Simulation summary

| formula | symmetry | system | method | remark | result |
|---|---|---|---|---|---|
| Ca5Ga | P4/mmm, no. 123 | - | DFT-LDA | - | mean density of states in a window of roughly ±0.2 eV centred on E_F 1.057 states/eV per atom |
| LiBeAs | P-6m2 | - | r2SCAN+D3(BJ) | - | mean density of states in a window of roughly ±0.2 eV centred on E_F 0.172 states/eV per atom; Fermi-surface average of v_F 13.00 10⁵ m/s |
| Ge2Ga2Se5 | R3m, no. 160 | - | rVV10 | - | mean density of states in a window of roughly ±0.2 eV centred on E_F 0.188 states/eV per atom |
| W2GaC | P6_3/mmc, no. 194 | at 4.5 GPa | MS-PBEl | - | mean density of states in a window of roughly ±0.2 eV centred on E_F 0.511 states/eV per atom |
| MnCoNiSn | F-43m, no. 216 | constrained to the MnCoNiAl lattice | HISS | - | mean density of states in a window of roughly ±0.2 eV centred on E_F 0.111 states/eV per atom; spin polarization near the Fermi level 85.59 %; largest local magnetic moment (spin contribution) 4.056 Bohr magnetons |
| AuAl | P2_13, no. 198 | - | DFT-LDA | - | mean density of states in a window of roughly ±0.2 eV centred on E_F 0.185 states/eV per atom |
| InYO2 | R-3m, no. 166 | - | optB86b-vdW | - | mean density of states in a window of roughly ±0.2 eV centred on E_F 0.211 states/eV per atom; Fermi-surface average of v_F 5.330 10⁵ m/s |
| Ti3B4 | Immm, no. 71 | - | r²SCAN | - | mean density of states in a window of roughly ±0.2 eV centred on E_F 0.311 states/eV per atom |
| monoclinic tungsten diphosphide | - | +3% [100] uniaxial strain | HSE | - | mean density of states in a window of roughly ±0.2 eV centred on E_F 0.184 states/eV per atom; strain energy per atom 16.21 meV/atom; applied uniaxial stress (σ > 0 for tension) 11.68 GPa |
| Ni3AuIn4 | Im-3m, no. 229 | - | HSE | - | mean density of states in a window of roughly ±0.2 eV centred on E_F 0.228 states/eV per atom |
| YTiPt | P4/nmm | on the lattice of YScPt | WC | - | mean density of states in a window of roughly ±0.2 eV centred on E_F 1.120 states/eV per atom |
| In3AuBi4 | I-42m, no. 121 | - | r²SCAN | - | mean density of states in a window of roughly ±0.2 eV centred on E_F 0.509 states/eV per atom |
| TaNi4Cu | F-43m, no. 216 | - | HSE | - | mean density of states in a window of roughly ±0.2 eV centred on E_F 0.474 states/eV per atom |
| Hf5Ta | P-62m, no. 189 | - | optB88-vdW | - | mean density of states in a window of roughly ±0.2 eV centred on E_F 1.228 states/eV per atom |
| TiIrCu4 | F-43m, no. 216 | - | DFT-LDA | - | mean density of states in a window of roughly ±0.2 eV centred on E_F 0.759 states/eV per atom |
| TiTaNbIr | F-43m, no. 216 | biaxially strained by -1% in the (001) plane | WC | - | mean density of states in a window of roughly ±0.2 eV centred on E_F 0.729 states/eV per atom; Fermi-surface average of v_F 3.702 10⁵ m/s; strain energy per atom 3.781 meV/atom; average in-plane normal stress (+ tensile, − compressive) -3.949 GPa |
| CaAg2 | Imma | - | HSE | - | mean density of states in a window of roughly ±0.2 eV centred on E_F 0.324 states/eV per atom |
| BaLaCd2Zn2 | P-3m1, no. 164 | - | mBEEF | - | mean density of states in a window of roughly ±0.2 eV centred on E_F 0.882 states/eV per atom |
| Au3Zn | Cmmm, no. 65 | constrained to the Au3Ag lattice | r2SCAN+D3(BJ)-ATM+SOC | - | mean density of states in a window of roughly ±0.2 eV centred on E_F 0.271 states/eV per atom |
| TaNbFe | Imma, no. 74 | - | SG4 | - | mean density of states in a window of roughly ±0.2 eV centred on E_F 1.107 states/eV per atom |
| Hf3C2N | I4/mmm, no. 139 | - | HISS | - | mean density of states in a window of roughly ±0.2 eV centred on E_F 0.147 states/eV per atom |
| lithium gallium ditelluride | P3m1, no. 156 | - | DFT-LDA | doubtful | mean density of states in a window of roughly ±0.2 eV centred on E_F 0.326 states/eV per atom |
| ordered La2In2Se0.5S0.5 | C2/m, no. 12 | - | LDA (VWN) | - | mean density of states in a window of roughly ±0.2 eV centred on E_F 0.341 states/eV per atom |
| Ni6Ge2Si | P-62m, no. 189 | biaxially strained by -2% in the (0001) plane | HSE | - | mean density of states in a window of roughly ±0.2 eV centred on E_F 0.206 states/eV per atom |